Calculated properties

r2SCAN+rVV10 predicts that trichloro(cyclopentadienyl)hafnium adsorbed on a full inhibitor layer of aniline (bound by aniline → C6H6N* + ½ H2; 1.9 per nm²), less one molecule per cell, on clean Ru(0001) surface (in-plane cell area 1.57 nm²) has a d_min(Cl_molecule–Ru_surface) of 2.47 Å, a d_min(Hf_molecule–Ru_surface) of 2.67 Å, an elevation of the precursor's Hf above the highest non-hydrogen atom of the undisturbed layer of 0.2 Å and a Bader charge of the adsorbate of -0.35 e.